{"formula": "tetragonal Rh₄Co₃Zr", "sg": "P4/mmm, #123", "xc": "r2SCAN meta-GGA", "density ρ [g/cc]": 10.18, "energy above the convex hull of competing phases [meV/atom]": 138, "cohesive energy (E_coh) [eV per atom]": 5.44, "DOS at EF [per eV per atom]": 0.64}
{"formula": "rhombohedral Ru₄VTiGe₂", "sg": "R3̄m, #166", "case": "double counting: fixed, bands: r2scan, kelvin: 300", "xc": "r2SCAN+DMFT at 300 K with a fixed double counting", "minimum of the magnetic-ion character at the VBM and at the CBM (DMFT, 0 if gapless or if the gap is set by a wide band) [%]": 0.00}
{"formula": "Ta2VNi6Ga3", "sg": "Immm", "xc": "r2SCAN meta-GGA", "K0 [GPa]": 211}
{"formula": "tetragonal Al₂AgCr", "sg": "P4/nmm, #129", "xc": "r2SCAN meta-GGA", "average volume per atom [Å3/atom]": 14.8}
{"formula": "tetragonal Cu₂BaO₃", "sg": "I4₁/amd, #141", "case": "transition: Néel", "xc": "HSE06 fit to orders", "HSE06 Weiss constant from a fit to ordered spin states [K]": -71}
{"formula": "triclinic SrMnO₆S", "sg": "P1̄, #2", "xc": "r2SCAN+U", "density ρ [g/cc]": 4.05, "energy above the convex hull of competing phases [meV/atom]": 193}
{"formula": "Ni2Pd3", "sg": "P4/nmm", "case": "(001) surface", "xc": "GGA-PBEsol", "electron work function [eV]": 5.14}
{"formula": "Ba4Mn2TiSbO11", "sg": "I41md", "xc": "r2SCAN meta-GGA", "max. atomic moment [Bohr magnetons]": 3.80, "saturation magnetisation μ_0M_s [T]": 0.00, "energy change from FM to the most stable non-FM ordering [meV per magnetic atom]": -12}
{"formula": "tetragonal CoGe₇", "sg": "P4/mmm, #123", "xc": "r2SCAN meta-GGA", "density ρ [g/cc]": 6.63, "energy above the convex hull of competing phases [meV/atom]": 329, "cohesive energy (E_coh) [eV per atom]": 3.68, "DOS at EF [per eV per atom]": 0.34}
{"formula": "rhombohedral BeNO₃F", "sg": "R32, #155", "xc": "r2SCAN+rVV10", "heat of formation [eV per atom]": -1.46}
{"formula": "monoclinic Ni₂Y₂O₅", "sg": "P2₁/c, #14", "xc": "r2SCAN+U", "magnetization M [μB per atom]": 0.00}
{"formula": "hexagonal Fe₄SrO₇", "sg": "P6₃/m, #176", "xc": "r2SCAN+U", "magnetization M [μB per atom]": 0.00}
{"formula": "triclinic Mo₃GaO₆", "sg": "P1, #1", "xc": "r2SCAN meta-GGA", "magnetization M [μB per atom]": 0.00}
{"formula": "hexagonal Tc₂SrBaO₆", "sg": "P6₃/mmc, #194", "xc": "HSE06 hybrid DFT", "heat of formation [eV per atom]": -2.22}
{"formula": "monoclinic SnZrSiO₆", "sg": "C2/m, #12", "xc": "r2SCAN+rVV10", "average volume per atom [Å3/atom]": 11.2}
{"formula": "Au2Sc2SnS4", "sg": "Cm", "xc": "r2SCAN+rVV10", "magnetization M [μB per atom]": 0.00}
{"formula": "ZnNiFe4O8", "sg": "F-43m", "xc": "r2SCAN+U", "density ρ [g/cc]": 5.23, "energy above the convex hull of competing phases [meV/atom]": 61, "lab value": "Zn0.5Ni0.5Fe2O4 (alloy, spinel, Fd-3m): density = 5.35 g/cm³ (ceramic, 298 K, X-ray density, X-ray diffraction)"}
{"formula": "orthorhombic NbBi₃O₅", "sg": "Pmn2₁, #31", "xc": "r2SCAN+rVV10", "heat of formation [eV per atom]": -1.75}
{"formula": "Ge2Nb2O9", "sg": "C2/c", "case": "no spin", "xc": "r2SCAN+rVV10", "density ρ [g/cc]": 5.77, "cohesive energy (E_coh) [eV per atom]": 6.05}
{"formula": "orthorhombic CrTiAs", "sg": "Pnma, #62", "xc": "r2SCAN meta-GGA", "max. atomic moment [Bohr magnetons]": 2.64, "saturation magnetisation μ_0M_s [T]": 0.00, "magnitude of the spin polarization at the Fermi level [%]": 0.00, "energy change from FM to the most stable non-FM ordering [meV per magnetic atom]": -227}
{"formula": "orthorhombic Nb₂LaBaO₇", "sg": "Imma, #74", "case": "double counting: fixed, bands: r2scan, kelvin: 600", "xc": "r2SCAN+DMFT at 600 K with a fixed double counting", "minimum of the magnetic-ion character at the VBM and at the CBM (DMFT, 0 if gapless or if the gap is set by a wide band) [%]": 0.00}
{"formula": "cubic RuAcO₃", "sg": "Pm3̄m, #221", "xc": "r2SCAN meta-GGA", "shear modulus [GPa]": 59, "Young's modulus (Y) [GPa]": 161}
{"formula": "orthorhombic Al₂ZnSe₄", "sg": "Cmcm, #63", "xc": "r2SCAN meta-GGA", "r2SCAN-calculated ε_inf": 10.00}
{"formula": "triclinic RuAlO₃", "sg": "P1̄, #2", "case": "NSP calculation", "xc": "r2SCAN meta-GGA", "average volume per atom [Å3/atom]": 9.6}
{"formula": "cubic InFe₃O₆", "sg": "Ia3̄, #206", "xc": "r2SCAN+U", "noncollinear (NCL) energy gain ΔE vs. the lowest collinear (CL) state [meV per magnetic atom]": 10.4, "energy gain of noncollinear order at fixed geometry [meV per magnetic atom]": 12.8, "E(lowest coplanar or collinear) − E(noncoplanar) [meV per magnetic atom]": 1.8, "stabilization energy of the most stable spin configuration found, collinear or not, relative to the trial's own configuration [meV per magnetic atom]": 11.3, "∠(Si, Sj) for the closest spins that are neither parallel nor antiparallel [deg]": 120, "net moment per magnetic atom from an unconstrained noncollinear calculation [Bohr magnetons]": 0.00}
{"formula": "NASICON LiTi₂P₃O₁₂", "xc": "HSE06 hybrid DFT", "calculated band gap [eV]": 4.32}
{"formula": "orthorhombic TaGd₂O₅", "sg": "Pnma, #62", "xc": "r2SCAN meta-GGA", "calculated smallest direct gap [eV]": 0.37}
{"formula": "alpha-Al₂O₃", "sg": "R3̄c, #167", "xc": "r2SCAN meta-GGA", "magnetization M [μB per atom]": 0.00}
{"formula": "Ca2RhSi", "sg": "Pmc21", "xc": "r2SCAN meta-GGA", "remark": "the magnetic order is undecided", "max. atomic moment [Bohr magnetons]": 0.09, "saturation magnetisation μ_0M_s [T]": 0.01, "magnitude of the spin polarization at the Fermi level [%]": 1}
{"formula": "orthorhombic Sn₃Rh₃Fe₂Ti₃", "sg": "Imm2, #44", "xc": "r2SCAN meta-GGA", "magnetization M [μB per atom]": 0.00}
{"formula": "orthorhombic Cu₂BaO₄ (021)", "sg": "Cmmm, #65", "xc": "r2SCAN meta-GGA", "surface energy per unit area [J m-2]": 0.39}
{"formula": "monoclinic La₂Sr₃As₄", "sg": "P2₁/m, #11", "xc": "r2SCAN meta-GGA", "magnetization M [μB per atom]": 0.00}